compound; space group; system; functional; surface energy [J/m2]
(101) Al3LaTe6 surface; P4/ncc; -; r2SCAN+rVV10; 0.42
Mn5As4; P-43m; (210) surface; r2SCAN; 0.83